NaBiCl4, sheet; LAK; electron affinity: 4.5 eV
Al2BiLaO6 (P4_2/mcm, no. 132), at 4 GPa; PBEsol; directional harmonic mean hole mass ⟨1/mh*⟩⁻¹: 0.964 m0
NiAgSrAs2 (I-4m2, no. 119), +2% biaxial strain in the (001) plane, other dimensions held; PBEsol; near-Fermi-level density of states (DOS, window half-width ≈ 0.2 eV): 0.388 states/eV per atom; energy difference ΔE with respect to the unstrained lattice: 8.096 meV atom⁻¹; mean in-plane normal stress in the tension-positive convention: 3.215 GPa
MgCdSnGeO6 (R3); HSE06@PBE; theoretical lowest direct band-gap energy E_dir: 3.234 eV
HgGa2 (I4/mcm), on the lattice of AuGa2; LDA (VWN); near-Fermi-level density of states (DOS, window half-width ≈ 0.2 eV): 0.366 states/eV per atom
V9Ge2Si (P-4m2, no. 115); PBE; highest spin moment of any atom: 0.000 Bohr magnetons
InScN2 (R-3m, no. 166); PBEsol; length of lattice vector a: 3.248 angstrom; unit cell dimension c: 15.55 angstrom; theoretical density: 6.582 g/cc; average nearest-neighbor distance: 2.261 angstrom; shortest In–X distance (X in the first shell): 2.319 angstrom; d_max from In to its first coordination shell: 2.319 angstrom
GaBO2Se (Cc, no. 9), on the lattice of GaBO2Te; HSE06@PBE; theoretical band gap: 1.6 eV
ZrHf2C3 (Cmcm, no. 63), -1.6% biaxial strain in the (001) plane; PBE; volume per atom: 12 Å³/atom
AsFeO3 (R3m, no. 160); PBE; directional harmonic mean hole mass ⟨1/mh*⟩⁻¹: 1.470 m0; highest spin moment of any atom: 3.760 Bohr magnetons
InAl2Sc3N6 (C2/m, no. 12), -1.5% biaxial strain in the (001) plane; PBEsol; volume per atom: 10 Å³/atom
CuZnO2 (R3m); SevenNet-0 (machine-learned potential); volume per atom: 12 Å³/atom
SnZrSr2O6 (Fm-3m, no. 225); PBEsol; theoretical density: 5.811 g/cc; average nearest-neighbor distance: 2.212 angstrom; length of lattice vector a: 8.193 angstrom; minimum pair distance r_min around Sn sites: 2.039 angstrom
Ga2O3 (R-3); MACE-MPA-0 (machine-learned potential); ΔEf: -1.9 eV/atom; vs experimental value: Ga2O3 (monoclinic, C2/m): formation enthalpy -1089.1 kJ/mol (298 K)
Hf3S4Se2 (P-3m1, no. 164); PBE+D3(BJ); G_Hill: 27.64 GPa; Young's modulus (Voigt–Reuss–Hill average): 66.76 GPa; elastic stiffness constant C11: 132.7 GPa; elastic stiffness constant C12: 23.34 GPa; elastic stiffness constant C13: 8.78 GPa; elastic stiffness constant C33: 45.08 GPa
RbNaMg2F6 (P4/mmm); PET-MAD-S 1.6 (machine-learned potential) (remark: without LO-TO splitting); maximum zone-center phonon frequency (no LO-TO splitting): 552 1/cm
BiSb3Se3Te3 (R3m, no. 160), +2.4% biaxial strain in the (001) plane; PBE+D3(BJ); out-of-plane strain ε⊥ for the (001) orientation: -2.678 %
Hf2S3Se (P3m1, no. 156), at 2 GPa; PET-OMAD-S+D3(BJ) (machine-learned potential); volume per atom: 20 Å³/atom
GaB3As2Sb2 (P3m1, no. 156), at 4 GPa; LDA; near-Fermi-level density of states (DOS, window half-width ≈ 0.2 eV): 0.051 states/eV per atom
Zr2PbBaO6 (P4/mmm, no. 123); r2SCAN (remark: doubtful: it includes the strain energy of another functional's geometry); ΔEf: -3.2 eV/atom
WNbS2Se2 (P-6m2, no. 187), -1% biaxial strain in the (0001) plane; PBE+D3(BJ); theoretical band gap: 0.0 eV
TaVO5 (Cmcm); vdW-DF-cx (remark: doubtful); directional harmonic mean hole mass ⟨1/mh*⟩⁻¹: 2.276 m0
LiCSe2 (P2_1/c, no. 14); SevenNet-0 (machine-learned potential) (remark: doubtful: it relaxed to a cell whose proportions differ from the given one's by over 8%; without LO-TO splitting); maximum zone-center phonon frequency (no LO-TO splitting): 1378 1/cm
AlScY2O6 (I4/m, no. 87), at 4 GPa; PET-OMAD-S (machine-learned potential); volume per atom: 11 Å³/atom